Fe4Ni4N (I4/mmm) | r2SCAN meta-GGA | largest atomic magnetic moment: 2.62 μB | magnetization: 1.63 T | abs((N_↑ − N_↓)/(N_↑ + N_↓)) at E_F: 54 % | FM stabilisation energy against the most favourable competing order: 85 meV per magnetic atom
Ti2SrH6 (P-1) | r2SCAN meta-GGA (remark: the magnetic order is undecided) | largest atomic magnetic moment: 0.10 μB | magnetization: 0.01 T | abs((N_↑ − N_↓)/(N_↑ + N_↓)) at E_F: 9 % | FM stabilisation energy against the most favourable competing order: 2 meV per magnetic atom
NiCoCr3GeC (F-43m) | r2SCAN meta-GGA | largest atomic magnetic moment: 2.15 μB | magnetization: 0.16 T | abs((N_↑ − N_↓)/(N_↑ + N_↓)) at E_F: 10 % | FM stabilisation energy against the most favourable competing order: -78 meV per magnetic atom
TiMnCu2O6 (P-3m1) | r2SCAN+U (remark: the magnetic order is undecided) | largest atomic magnetic moment: 3.50 μB | magnetization: 0.17 T | abs((N_↑ − N_↓)/(N_↑ + N_↓)) at E_F: 56 % | FM stabilisation energy against the most favourable competing order: 0.0 meV per magnetic atom
BaBiCuF7 (P21/c) | r2SCAN meta-GGA (remark: the magnetic order is undecided) | largest atomic magnetic moment: 0.76 μB | magnetization: 0.00 T | FM stabilisation energy against the most favourable competing order: 0.0 meV per magnetic atom
CrVGe2 (Amm2) | r2SCAN meta-GGA | largest atomic magnetic moment: 2.40 μB | magnetization: 0.00 T | abs((N_↑ − N_↓)/(N_↑ + N_↓)) at E_F: 0.00 % | FM stabilisation energy against the most favourable competing order: -115 meV per magnetic atom
MnZnCuCaSe4 (Pc) | r2SCAN meta-GGA | largest atomic magnetic moment: 4.08 μB | magnetization: 0.23 T | abs((N_↑ − N_↓)/(N_↑ + N_↓)) at E_F: 100 % | FM stabilisation energy against the most favourable competing order: 47 meV per magnetic atom
YNb3O6 (Immm) | r2SCAN meta-GGA | largest atomic magnetic moment: 0.37 μB | magnetization: 0.00 T | FM stabilisation energy against the most favourable competing order: -4 meV per magnetic atom
Ti2Co3RuIn2 (Pn-3m) | r2SCAN meta-GGA | largest atomic magnetic moment: 1.34 μB | magnetization: 0.00 T | abs((N_↑ − N_↓)/(N_↑ + N_↓)) at E_F: 0.00 % | FM stabilisation energy against the most favourable competing order: -68 meV per magnetic atom
GaCrGeS5 (P1) | r2SCAN+rVV10 (remark: the magnetic order is undecided) | largest atomic magnetic moment: 2.77 μB | magnetization: 0.21 T | FM stabilisation energy against the most favourable competing order: 0.0 meV per magnetic atom
HfNiBi2O6 (P21/c) | r2SCAN+U+rVV10 | largest atomic magnetic moment: 1.63 μB | magnetization: 0.00 T | FM stabilisation energy against the most favourable competing order: -63 meV per magnetic atom
Cr3KCs2H12 (Pmna) | r2SCANh (remark: the magnetic order is undecided) | largest atomic magnetic moment: 2.20 μB | magnetization: 0.14 T | FM stabilisation energy against the most favourable competing order: -72 meV per magnetic atom
TaY2O5 (Immm) | r2SCAN meta-GGA | largest atomic magnetic moment: 0.07 μB | magnetization: 0.00 T | abs((N_↑ − N_↓)/(N_↑ + N_↓)) at E_F: 0.00 %
YBiCoO6 (P-1) | r2SCAN+U+rVV10 | largest atomic magnetic moment: 0.57 μB | magnetization: 0.00 T | FM stabilisation energy against the most favourable competing order: -6 meV per magnetic atom
Ga2MnSrO6 (C2/c) | r2SCAN+U (remark: the magnetic order is undecided) | largest atomic magnetic moment: 2.74 μB | magnetization: 0.29 T | FM stabilisation energy against the most favourable competing order: 0.0 meV per magnetic atom
In2W3Ti5 (Pmmm) | r2SCAN meta-GGA (remark: the magnetic order is undecided) | largest atomic magnetic moment: 0.59 μB | magnetization: 0.03 T | abs((N_↑ − N_↓)/(N_↑ + N_↓)) at E_F: 3 % | FM stabilisation energy against the most favourable competing order: 2 meV per magnetic atom
ZrNiSe5 (I4/mmm) | r2SCAN+rVV10 | largest atomic magnetic moment: 0.86 μB | magnetization: 0.00 T | abs((N_↑ − N_↓)/(N_↑ + N_↓)) at E_F: 0.00 % | FM stabilisation energy against the most favourable competing order: -79 meV per magnetic atom
Ru3Se5F2 (Pca21) | r2SCAN+rVV10 (remark: the magnetic order is undecided) | largest atomic magnetic moment: 0.86 μB | magnetization: 0.00 T | abs((N_↑ − N_↓)/(N_↑ + N_↓)) at E_F: 0.00 % | FM stabilisation energy against the most favourable competing order: -4 meV per magnetic atom
Mn2Ge (P63/mmc) | r2SCAN meta-GGA | largest atomic magnetic moment: 3.69 μB | magnetization: 0.00 T | abs((N_↑ − N_↓)/(N_↑ + N_↓)) at E_F: 0.00 % | FM stabilisation energy against the most favourable competing order: -58 meV per magnetic atom
Mn2CdS3 (Cc) | r2SCAN meta-GGA | largest atomic magnetic moment: 4.14 μB | magnetization: 0.00 T | FM stabilisation energy against the most favourable competing order: -125 meV per magnetic atom
In2CoY (P2/m) | r2SCAN meta-GGA (remark: the magnetic order is undecided) | largest atomic magnetic moment: 1.95 μB | magnetization: 0.23 T | abs((N_↑ − N_↓)/(N_↑ + N_↓)) at E_F: 6 % | FM stabilisation energy against the most favourable competing order: 0.0 meV per magnetic atom
MnW3Si8 (P4/mmm) | r2SCAN meta-GGA (remark: the magnetic order is undecided) | largest atomic magnetic moment: 1.25 μB | magnetization: 0.07 T | abs((N_↑ − N_↓)/(N_↑ + N_↓)) at E_F: 10 % | FM stabilisation energy against the most favourable competing order: 4 meV per magnetic atom
TiGeMoS4 (P-1) | r2SCAN+rVV10 | largest atomic magnetic moment: 0.66 μB | magnetization: 0.00 T | FM stabilisation energy against the most favourable competing order: -28 meV per magnetic atom
FeIn2Se3S (P63/mmc) | r2SCAN+rVV10 | largest atomic magnetic moment: 3.33 μB | magnetization: 0.00 T | abs((N_↑ − N_↓)/(N_↑ + N_↓)) at E_F: 0.00 % | FM stabilisation energy against the most favourable competing order: -147 meV per magnetic atom
Ba3H5 (P63/mcm) | r2SCAN meta-GGA (remark: the magnetic order is undecided) | largest atomic magnetic moment: 0.04 μB | magnetization: 0.07 T | abs((N_↑ − N_↓)/(N_↑ + N_↓)) at E_F: 5 %
VFeTm4O10 (P1) | r2SCAN+U (remark: 4f moments left out) | largest atomic magnetic moment: 3.82 μB | magnetization: 0.00 T | FM stabilisation energy against the most favourable competing order: -121 meV per magnetic atom
VOF (P1) | r2SCAN+U | largest atomic magnetic moment: 1.50 μB | magnetization: 0.00 T | FM stabilisation energy against the most favourable competing order: -37 meV per magnetic atom
AuMgCuO2 (Pmm2) | r2SCAN meta-GGA (remark: the magnetic order is undecided) | largest atomic magnetic moment: 0.60 μB | magnetization: 0.01 T | abs((N_↑ − N_↓)/(N_↑ + N_↓)) at E_F: 5 %
Ni7O8 (Cmmm) | r2SCAN+U | largest atomic magnetic moment: 1.66 μB | magnetization: 0.00 T | FM stabilisation energy against the most favourable competing order: -81 meV per magnetic atom
Fe6MnCo3ZnGeO16 (Cm) | r2SCAN+U | largest atomic magnetic moment: 4.13 μB | magnetization: 0.85 T | FM stabilisation energy against the most favourable competing order: -68 meV per magnetic atom
IrTi3Sc2O12 (P321) | r2SCAN+U (remark: the magnetic order is undecided) | largest atomic magnetic moment: 1.01 μB | magnetization: 0.06 T | FM stabilisation energy against the most favourable competing order: -34 meV per magnetic atom
TcSc6O12 (R-3) | r2SCAN meta-GGA (remark: the magnetic order is undecided) | largest atomic magnetic moment: 0.55 μB | magnetization: 0.00 T | FM stabilisation energy against the most favourable competing order: -0.6 meV per magnetic atom